Relaxed structures from a DFT study of P at the Σ3 (112)[1-10] symmetric tilt grain boundary in bcc W

They can include metastable forms and reference structures, such as a clean host or a free molecule. Learned potentials proposed many of the starting structures, and made any amorphous part.

A periodic cell (1 P and 119 W atoms), relaxed in r2SCAN with the first 18 atoms held:
120
Lattice="8.9633 0 0 4.4816 8.2333 0 0 0 26.0521" pbc="T T T"
W 4.482 0.479 0
W 8.963 0.479 0
W 4.482 3.223 0
W 8.963 3.223 0
W 4.482 5.967 0
W 8.963 5.967 0
W 2.241 2.288 1.37
W 6.722 2.288 1.37
W 6.722 5.033 1.37
W 11.204 5.033 1.37
W 6.722 7.777 1.37
W 11.204 7.777 1.37
W 2.241 2.288 24.682
W 6.722 2.288 24.682
W 6.722 5.033 24.682
W 11.204 5.033 24.682
W 6.722 7.777 24.682
W 11.204 7.777 24.682
W 4.481 1.378 2.636
W 8.964 1.379 2.637
W 4.481 4.122 2.637
W 8.964 4.122 2.636
W 4.481 6.867 2.637
W 8.963 6.867 2.636
W 2.24 0.448 3.938
W 6.722 0.449 3.936
W 2.241 3.193 3.935
W 6.722 3.194 3.936
W 6.722 5.937 3.936
W 11.204 5.936 3.937
W 4.481 2.28 5.226
W 8.962 2.28 5.226
W 4.482 5.026 5.228
W 8.962 5.026 5.228
W 4.481 7.769 5.227
W 8.962 7.769 5.227
W 2.241 1.366 6.518
W 6.722 1.366 6.525
W 2.241 4.109 6.532
W 6.722 4.11 6.526
W 6.723 6.859 6.524
W 11.204 6.857 6.521
W 4.484 0.456 7.828
W 8.964 0.455 7.829
W 4.484 3.199 7.817
W 8.963 3.199 7.817
W 4.483 5.943 7.819
W 8.963 5.943 7.819
W 2.241 2.292 9.105
W 6.724 2.284 9.108
W 6.723 5.027 9.106
W 11.204 5.043 9.112
W 6.723 7.781 9.125
W 11.204 7.77 9.106
W 4.472 1.347 10.415
W 8.975 1.346 10.417
W 4.476 4.088 10.405
W 8.97 4.089 10.404
W 4.489 6.834 10.414
W 8.957 6.835 10.413
P 2.245 0.465 11.545
W 6.723 0.44 11.651
W 2.242 3.149 11.668
W 6.724 3.219 11.653
W 6.724 5.937 11.654
W 11.205 5.908 11.666
W 4.524 2.284 13.027
W 8.921 2.281 13.026
W 4.487 5.016 13.031
W 8.959 5.016 13.03
W 4.476 7.757 13.017
W 8.97 7.758 13.017
W 2.242 0.48 14.247
W 6.723 0.459 14.384
W 2.242 3.233 14.38
W 6.723 3.204 14.388
W 6.723 5.953 14.394
W 11.204 5.976 14.392
W 4.475 1.378 15.644
W 8.971 1.378 15.643
W 4.489 6.871 15.642
W 8.956 6.871 15.641
W 4.481 4.125 15.655
W 8.965 4.125 15.655
W 2.241 2.293 16.918
W 6.723 2.299 16.939
W 6.723 5.046 16.95
W 11.205 5.053 16.946
W 6.722 7.796 16.911
W 11.204 7.795 16.943
W 4.481 0.471 18.227
W 8.966 0.472 18.227
W 4.48 3.215 18.233
W 8.967 3.215 18.233
W 4.484 5.963 18.233
W 8.962 5.963 18.232
W 2.241 1.377 19.525
W 6.722 1.38 19.529
W 6.722 4.124 19.527
W 11.204 4.121 19.524
W 6.722 6.871 19.526
W 11.204 6.87 19.531
W 4.48 2.29 20.826
W 8.963 2.29 20.826
W 4.481 5.036 20.828
W 8.962 5.036 20.828
W 4.481 7.78 20.826
W 8.962 7.78 20.826
W 2.24 0.456 22.114
W 6.721 0.455 22.117
W 2.24 3.199 22.116
W 6.721 3.2 22.116
W 6.721 5.944 22.114
W 11.203 5.943 22.116
W 4.481 1.383 23.415
W 8.963 1.383 23.416
W 4.481 4.127 23.416
W 8.962 4.127 23.416
W 4.481 6.872 23.417
W 8.962 6.872 23.416

A periodic cell (1 P and 119 W atoms), relaxed in r2SCAN with the first 18 atoms held:
120
Lattice="8.9633 0 0 4.4816 8.2333 0 0 0 26.0521" pbc="T T T"
W 4.482 0.479 0
W 8.963 0.479 0
W 4.482 3.223 0
W 8.963 3.223 0
W 4.482 5.967 0
W 8.963 5.967 0
W 2.241 2.288 1.37
W 6.722 2.288 1.37
W 6.722 5.033 1.37
W 11.204 5.033 1.37
W 6.722 7.777 1.37
W 11.204 7.777 1.37
W 2.241 2.288 24.682
W 6.722 2.288 24.682
W 6.722 5.033 24.682
W 11.204 5.033 24.682
W 6.722 7.777 24.682
W 11.204 7.777 24.682
W 4.482 1.379 2.635
W 8.964 1.379 2.636
W 4.482 4.124 2.635
W 8.963 4.124 2.635
W 4.482 6.868 2.635
W 8.963 6.868 2.635
W 2.241 0.451 3.935
W 6.723 0.45 3.935
W 2.241 3.195 3.935
W 6.722 3.195 3.934
W 6.722 5.94 3.934
W 11.204 5.939 3.935
W 4.482 2.284 5.224
W 8.963 2.282 5.222
W 4.482 5.029 5.224
W 8.963 5.027 5.225
W 4.481 7.773 5.226
W 8.963 7.772 5.223
W 2.241 1.371 6.525
W 6.723 1.371 6.524
W 2.243 4.115 6.52
W 6.722 4.116 6.52
W 6.721 6.86 6.521
W 11.208 6.861 6.521
W 4.483 0.458 7.815
W 8.965 0.462 7.824
W 4.483 3.205 7.822
W 8.965 3.197 7.817
W 4.483 5.948 7.825
W 8.964 5.95 7.822
W 2.241 2.29 9.108
W 6.725 2.289 9.109
W 6.721 5.036 9.102
W 11.209 5.037 9.102
W 6.717 7.783 9.11
W 11.211 7.783 9.11
W 4.483 1.363 10.402
W 4.483 4.1 10.414
W 8.965 4.117 10.373
W 4.483 6.854 10.408
W 8.965 6.854 10.399
W 8.964 1.387 10.469
W 2.261 0.432 11.669
W 6.705 0.43 11.668
W 2.226 3.174 11.664
W 6.741 3.173 11.666
W 6.732 5.922 11.663
W 11.198 5.922 11.664
W 4.483 2.244 13.025
P 8.958 2.273 13.023
W 4.483 5.03 13.025
W 8.964 4.957 13.025
W 8.964 7.721 13.025
W 4.482 7.77 13.025
W 2.26 0.443 14.381
W 6.706 0.444 14.382
W 2.224 3.185 14.386
W 6.739 3.186 14.387
W 6.731 5.934 14.389
W 11.197 5.934 14.388
W 4.483 1.371 15.649
W 8.963 1.395 15.582
W 4.482 4.107 15.638
W 4.482 6.861 15.643
W 8.964 4.125 15.679
W 8.965 6.863 15.652
W 2.24 2.298 16.942
W 6.725 2.298 16.943
W 6.721 5.045 16.95
W 11.208 5.045 16.949
W 6.717 7.791 16.941
W 11.212 7.791 16.941
W 4.483 0.464 18.236
W 8.965 0.469 18.227
W 4.483 3.211 18.229
W 8.964 3.203 18.235
W 4.483 5.954 18.227
W 8.965 5.956 18.23
W 2.241 1.377 19.526
W 6.723 1.377 19.527
W 6.721 4.122 19.532
W 11.205 4.121 19.531
W 6.72 6.866 19.53
W 11.207 6.866 19.531
W 4.481 2.288 20.827
W 8.962 2.286 20.829
W 4.481 5.033 20.827
W 8.963 5.032 20.826
W 4.481 7.777 20.826
W 8.963 7.777 20.828
W 2.24 0.453 22.117
W 6.722 0.453 22.117
W 2.24 3.198 22.117
W 6.722 3.198 22.117
W 6.721 5.943 22.118
W 11.204 5.943 22.117
W 4.482 1.381 23.416
W 8.963 1.381 23.415
W 4.481 4.125 23.416
W 8.963 4.126 23.417
W 4.481 6.87 23.416
W 8.963 6.87 23.417

A periodic cell (1 P and 119 W atoms), relaxed in r2SCAN with the first 18 atoms held:
120
Lattice="8.9633 0 0 4.4816 8.2333 0 0 0 26.0521" pbc="T T T"
W 4.482 0.479 0
W 8.963 0.479 0
W 4.482 3.223 0
W 8.963 3.223 0
W 4.482 5.967 0
W 8.963 5.967 0
W 2.241 2.288 1.37
W 6.722 2.288 1.37
W 6.722 5.033 1.37
W 11.204 5.033 1.37
W 6.722 7.777 1.37
W 11.204 7.777 1.37
W 2.241 2.288 24.682
W 6.722 2.288 24.682
W 6.722 5.033 24.682
W 11.204 5.033 24.682
W 6.722 7.777 24.682
W 11.204 7.777 24.682
W 4.482 1.385 2.637
W 8.963 1.382 2.638
W 4.482 4.129 2.636
W 8.963 4.13 2.637
W 4.482 6.872 2.636
W 8.963 6.873 2.638
W 2.24 0.461 3.936
W 6.723 0.461 3.936
W 2.241 3.206 3.933
W 6.722 3.206 3.934
W 6.721 5.952 3.935
W 11.207 5.952 3.935
W 4.481 2.297 5.227
W 8.963 2.299 5.216
W 4.482 5.042 5.23
W 8.963 5.036 5.232
W 4.482 7.789 5.232
W 8.963 7.786 5.221
W 2.244 1.393 6.521
W 6.721 1.392 6.521
W 6.725 4.137 6.514
W 11.204 4.137 6.515
W 6.727 6.875 6.515
W 11.201 6.875 6.515
W 4.483 0.474 7.813
W 8.964 0.479 7.809
W 4.483 3.226 7.821
W 8.965 3.224 7.821
W 4.483 5.967 7.819
W 8.965 5.984 7.822
W 2.247 2.317 9.096
W 6.72 2.317 9.096
W 6.728 5.053 9.103
W 11.202 5.053 9.104
W 6.719 7.803 9.1
W 11.21 7.803 9.1
W 4.483 1.386 10.398
P 8.965 1.366 10.369
W 4.483 4.142 10.398
W 8.965 4.135 10.393
W 4.484 6.883 10.393
W 8.964 6.869 10.403
W 2.22 0.496 11.636
W 6.746 0.495 11.636
W 2.242 3.235 11.649
W 6.724 3.233 11.648
W 6.714 5.992 11.661
W 11.215 5.992 11.661
W 4.484 2.26 13.026
W 8.965 2.25 12.988
W 4.483 4.98 13.025
W 8.964 4.997 13.026
W 8.964 7.754 13.01
W 4.482 7.704 13.07
W 2.241 0.424 14.368
W 6.725 0.424 14.368
W 2.237 3.168 14.384
W 6.728 3.169 14.384
W 6.735 5.907 14.393
W 11.193 5.906 14.393
W 4.483 1.338 15.643
W 8.964 1.343 15.641
W 8.964 4.079 15.648
W 4.482 6.834 15.638
W 4.483 4.082 15.652
W 8.965 6.833 15.651
W 2.241 2.268 16.943
W 6.725 2.269 16.943
W 6.722 5.016 16.948
W 11.208 5.016 16.949
W 6.722 7.762 16.944
W 11.206 7.762 16.944
W 4.483 0.443 18.234
W 8.964 0.442 18.233
W 4.484 3.186 18.236
W 8.965 3.187 18.234
W 4.482 5.93 18.239
W 8.964 5.93 18.236
W 2.241 1.358 19.532
W 6.723 1.358 19.532
W 2.24 4.101 19.532
W 6.723 4.101 19.532
W 6.723 6.847 19.532
W 11.204 6.848 19.532
W 4.481 2.273 20.83
W 8.962 2.273 20.831
W 4.481 5.019 20.829
W 8.963 5.018 20.831
W 4.481 7.763 20.83
W 8.963 7.762 20.831
W 2.24 0.443 22.118
W 6.722 0.444 22.119
W 2.241 3.188 22.119
W 6.721 3.189 22.119
W 6.722 5.932 22.119
W 11.204 5.932 22.119
W 4.481 1.376 23.418
W 8.963 1.377 23.417
W 4.481 4.12 23.418
W 8.963 4.121 23.418
W 4.481 6.864 23.418
W 8.963 6.865 23.418

A periodic cell (1 P and 120 W atoms), relaxed in r2SCAN with the first 18 atoms held:
121
Lattice="8.9633 0 0 4.4816 8.2333 0 0 0 26.0521" pbc="T T T"
W 4.482 0.479 0
W 8.963 0.479 0
W 4.482 3.223 0
W 8.963 3.223 0
W 4.482 5.967 0
W 8.963 5.967 0
W 2.241 2.288 1.37
W 6.722 2.288 1.37
W 6.722 5.033 1.37
W 11.204 5.033 1.37
W 6.722 7.777 1.37
W 11.204 7.777 1.37
W 2.241 2.288 24.682
W 6.722 2.288 24.682
W 6.722 5.033 24.682
W 11.204 5.033 24.682
W 6.722 7.777 24.682
W 11.204 7.777 24.682
W 4.482 1.379 2.621
W 8.963 1.379 2.622
W 4.481 4.123 2.621
W 8.964 4.123 2.621
W 4.481 6.867 2.621
W 8.964 6.867 2.621
W 6.723 0.449 3.916
W 2.241 0.451 3.914
W 2.241 3.195 3.914
W 6.723 3.193 3.915
W 6.722 5.937 3.913
W 11.204 5.937 3.916
W 4.482 2.281 5.194
W 8.964 2.282 5.198
W 4.48 5.026 5.197
W 8.965 5.024 5.198
W 4.48 7.771 5.197
W 8.966 7.769 5.192
W 2.243 1.371 6.48
W 6.729 1.373 6.487
W 2.24 4.113 6.491
W 6.724 4.113 6.486
W 6.721 6.855 6.471
W 11.207 6.861 6.489
W 4.495 0.454 7.765
W 8.967 0.463 7.792
W 4.48 3.204 7.772
W 8.967 3.203 7.792
W 4.478 5.949 7.777
W 8.97 5.942 7.776
W 6.731 7.75 8.995
W 2.238 2.28 9.065
W 6.727 2.294 9.062
W 6.716 5.038 9.052
W 11.202 5.044 9.059
W 11.217 7.787 9.071
W 4.511 1.379 10.327
W 4.444 4.136 10.341
W 8.999 6.83 10.347
W 8.971 1.379 10.399
W 8.935 4.12 10.374
W 4.486 6.871 10.376
W 2.421 0.291 11.446
W 6.723 0.472 11.633
W 2.218 3.283 11.574
W 6.564 3.264 11.597
W 6.711 5.925 11.645
W 11.207 5.984 11.645
P 1.496 1.567 13.026
W 4.403 2.245 13.026
W 8.451 2.471 13.027
W 4.43 5.022 13.025
W 8.94 5.096 13.026
W 4.497 7.798 13.025
W 9.037 7.751 13.026
W 6.722 0.475 14.419
W 6.71 5.928 14.406
W 11.206 5.987 14.406
W 2.218 3.285 14.477
W 6.562 3.268 14.453
W 2.422 0.292 14.606
W 4.511 1.381 15.725
W 8.971 1.38 15.652
W 4.444 4.138 15.711
W 8.935 4.121 15.678
W 8.999 6.831 15.705
W 4.485 6.873 15.675
W 2.239 2.281 16.988
W 6.726 2.295 16.99
W 6.715 5.039 16.999
W 11.203 5.045 16.993
W 11.217 7.789 16.981
W 6.731 7.751 17.057
W 4.494 0.455 18.287
W 8.966 0.464 18.259
W 4.48 3.206 18.28
W 8.967 3.204 18.259
W 8.97 5.943 18.276
W 4.477 5.95 18.274
W 2.243 1.372 19.572
W 6.728 1.374 19.564
W 2.24 4.114 19.561
W 6.723 4.114 19.566
W 6.721 6.856 19.581
W 11.207 6.862 19.562
W 4.482 2.282 20.858
W 8.964 2.283 20.854
W 4.48 5.027 20.855
W 8.965 5.025 20.854
W 4.48 7.773 20.855
W 8.966 7.77 20.861
W 6.723 0.45 22.136
W 2.24 0.452 22.138
W 2.24 3.195 22.138
W 6.722 3.195 22.137
W 6.722 5.938 22.139
W 11.204 5.938 22.136
W 4.482 1.379 23.431
W 8.963 1.38 23.43
W 4.481 4.123 23.431
W 8.963 4.123 23.43
W 4.481 6.868 23.431
W 8.963 6.868 23.43

A slab (1 P and 120 W atoms), relaxed in r2SCAN with the first 18 atoms held:
121
Lattice="8.9633 0 0 4.4816 8.2333 0 0 0 37.33" pbc="T T F"
W 2.239 2.252 17.942
W 6.721 2.252 17.942
W 6.721 4.997 17.942
W 11.203 4.997 17.942
W 6.721 7.741 17.942
W 11.203 7.741 17.942
W 4.48 0.487 19.323
W 8.961 0.487 19.323
W 4.48 3.231 19.323
W 8.962 3.231 19.323
W 4.48 5.976 19.323
W 8.962 5.976 19.323
W 2.239 2.33 20.679
W 6.721 2.33 20.679
W 6.721 5.074 20.679
W 11.203 5.074 20.679
W 6.721 7.819 20.679
W 11.203 7.819 20.679
W 4.489 2.189 6.504
W 8.971 2.189 6.504
W 4.489 4.933 6.504
W 8.971 4.933 6.504
W 4.489 7.677 6.504
W 8.971 7.678 6.504
W 2.247 0.421 7.602
W 6.729 0.421 7.602
W 2.247 3.165 7.602
W 6.728 3.165 7.602
W 6.728 5.91 7.602
W 11.21 5.91 7.602
W 4.486 1.377 8.913
W 8.968 1.377 8.913
W 4.487 4.122 8.913
W 8.968 4.122 8.913
W 4.487 6.866 8.913
W 8.968 6.866 8.913
W 2.244 2.277 10.196
W 6.726 2.277 10.196
W 6.726 5.021 10.196
W 11.207 5.021 10.197
W 6.726 7.766 10.196
W 11.207 7.766 10.196
W 4.484 0.436 11.521
W 8.966 0.436 11.521
W 4.484 3.18 11.521
W 8.966 3.18 11.521
W 4.484 5.925 11.521
W 8.966 5.925 11.521
W 2.243 1.341 12.796
W 6.724 1.341 12.796
W 2.243 4.086 12.796
W 6.724 4.086 12.796
W 6.724 6.83 12.796
W 11.206 6.83 12.796
W 4.482 2.265 14.096
W 8.964 2.265 14.096
W 4.482 5.01 14.096
W 8.964 5.01 14.096
W 4.482 7.754 14.096
W 8.964 7.754 14.096
W 2.241 0.426 15.376
W 6.723 0.426 15.376
W 2.241 3.171 15.376
W 6.723 3.171 15.376
W 6.723 5.915 15.376
W 11.204 5.915 15.376
W 4.481 1.354 16.684
W 8.963 1.354 16.684
W 4.481 4.099 16.684
W 8.963 4.099 16.684
W 4.481 6.843 16.684
W 8.963 6.843 16.685
W 4.481 1.415 21.953
W 8.962 1.415 21.953
W 4.481 4.159 21.953
W 8.962 4.159 21.952
W 4.481 6.905 21.952
W 8.963 6.904 21.954
W 2.24 0.493 23.247
W 6.721 0.493 23.247
W 2.239 3.238 23.249
W 6.721 3.238 23.249
W 6.722 5.982 23.247
W 11.202 5.981 23.247
W 4.481 2.314 24.536
W 8.962 2.317 24.531
W 4.48 5.059 24.534
W 8.962 5.059 24.535
W 4.481 7.805 24.531
W 8.962 7.805 24.535
W 2.242 1.411 25.817
W 6.721 1.411 25.818
W 6.723 4.155 25.816
W 11.203 4.155 25.816
W 6.728 6.896 25.816
W 11.198 6.897 25.816
W 4.481 0.508 27.146
W 8.963 0.495 27.109
W 4.482 3.245 27.144
W 8.963 3.248 27.136
W 4.481 5.992 27.136
W 8.963 5.997 27.14
W 2.24 2.352 28.418
W 6.724 2.352 28.418
W 6.712 5.092 28.424
W 11.214 5.091 28.424
W 6.728 7.841 28.42
W 11.198 7.841 28.42
W 8.963 1.341 29.666
W 8.962 4.172 29.729
W 4.481 6.872 29.722
W 8.963 6.899 29.748
W 4.481 1.41 29.764
W 4.484 4.143 29.755
W 2.228 0.403 30.842
W 6.734 0.401 30.842
W 6.701 5.925 30.835
W 11.227 5.925 30.833
W 2.21 3.186 30.86
W 6.757 3.184 30.862
P 8.967 2.65 31.846

A slab (1 P and 119 W atoms), relaxed in r2SCAN with the first 18 atoms held:
120
Lattice="8.9633 0 0 4.4816 8.2333 0 0 0 37.33" pbc="T T F"
W 2.239 2.252 17.942
W 6.721 2.252 17.942
W 6.721 4.997 17.942
W 11.203 4.997 17.942
W 6.721 7.741 17.942
W 11.203 7.741 17.942
W 4.48 0.487 19.323
W 8.961 0.487 19.323
W 4.48 3.231 19.323
W 8.962 3.231 19.323
W 4.48 5.976 19.323
W 8.962 5.976 19.323
W 2.239 2.33 20.679
W 6.721 2.33 20.679
W 6.721 5.074 20.679
W 11.203 5.074 20.679
W 6.721 7.819 20.679
W 11.203 7.819 20.679
W 4.489 2.187 6.504
W 8.971 2.187 6.504
W 4.489 4.932 6.504
W 8.971 4.932 6.504
W 4.489 7.676 6.504
W 8.971 7.676 6.504
W 2.247 0.419 7.602
W 6.729 0.419 7.601
W 2.247 3.164 7.601
W 6.729 3.164 7.601
W 6.729 5.908 7.601
W 11.211 5.908 7.601
W 4.487 1.376 8.913
W 8.969 1.376 8.913
W 4.487 4.12 8.913
W 8.969 4.12 8.913
W 4.487 6.865 8.913
W 8.969 6.865 8.913
W 2.245 2.276 10.196
W 6.726 2.276 10.196
W 6.726 5.02 10.196
W 11.208 5.02 10.196
W 6.726 7.764 10.196
W 11.208 7.764 10.196
W 4.485 0.435 11.521
W 8.966 0.435 11.521
W 4.485 3.179 11.521
W 8.966 3.179 11.521
W 4.485 5.923 11.521
W 8.966 5.923 11.521
W 2.243 1.34 12.796
W 6.724 1.34 12.796
W 2.243 4.085 12.796
W 6.724 4.085 12.796
W 6.724 6.829 12.796
W 11.206 6.829 12.796
W 4.482 2.264 14.096
W 8.964 2.264 14.096
W 4.483 5.009 14.096
W 8.964 5.009 14.096
W 4.483 7.753 14.096
W 8.964 7.753 14.096
W 2.241 0.425 15.376
W 6.723 0.426 15.376
W 2.241 3.17 15.376
W 6.723 3.169 15.376
W 6.723 5.914 15.376
W 11.204 5.914 15.376
W 4.481 1.354 16.685
W 8.963 1.354 16.685
W 4.481 4.098 16.684
W 8.963 4.098 16.685
W 4.481 6.843 16.684
W 8.963 6.843 16.685
W 4.481 1.415 21.955
W 8.962 1.415 21.955
W 4.481 4.16 21.954
W 8.963 4.16 21.954
W 4.48 6.905 21.953
W 8.963 6.905 21.952
W 2.239 0.491 23.248
W 6.721 0.495 23.249
W 2.24 3.24 23.248
W 6.721 3.238 23.247
W 6.721 5.982 23.243
W 11.203 5.983 23.251
W 4.48 2.317 24.534
W 8.961 2.318 24.534
W 4.482 5.062 24.534
W 8.96 5.062 24.534
W 4.479 7.804 24.537
W 8.963 7.805 24.536
W 2.24 1.411 25.8
W 6.721 1.409 25.821
W 6.722 4.156 25.818
W 11.203 4.156 25.823
W 6.721 6.897 25.816
W 11.203 6.899 25.817
W 4.479 0.511 27.138
W 8.964 0.511 27.138
W 4.484 3.255 27.135
W 8.959 3.256 27.135
W 4.481 6.002 27.146
W 8.962 6.002 27.145
W 2.24 2.347 28.388
W 6.722 2.341 28.425
W 6.722 5.082 28.421
W 11.203 5.107 28.441
W 6.722 7.834 28.378
W 11.203 7.843 28.425
W 4.455 1.402 29.747
W 8.991 1.401 29.745
W 4.477 4.126 29.737
W 8.967 4.127 29.737
W 4.495 6.89 29.737
W 8.948 6.891 29.739
P 2.242 0.334 30.797
W 6.723 0.417 30.821
W 2.241 3.067 30.779
W 6.722 3.132 30.83
W 6.721 5.888 30.801
W 11.205 5.922 30.822
